| crystal | space group | case | theory | result |
|---|---|---|---|---|
| Co5Pd | P-3m1 | - | GGA-PBEsol | transverse speed of sound in a polycrystal 3.296 km/s; elastic Debye temperature 488.9 K |
| SrLa3Au4 intermetallic | #123 | neutral lanthanum vacancy defect (site 3 of 3), 32-atom cell | GGA-PBEsol | density of states within about 0.4 eV of the Fermi level 0.785 states/eV per atom |
| antiperovskite Rb3AuO | Pm-3m | neutral O vacancy, 40-atom cell | r²SCAN | mean outward shift of the defect site's first shell of neighbours 0.210 Å; largest shift of a host atom 0.210 Å |
| Ba2MgAl7 | P-4m2 | neutral Al vacancy (site 3 of 5), 30-atom cell | GGA-PBEsol | density of states within about 0.4 eV of the Fermi level 0.337 states/eV per atom |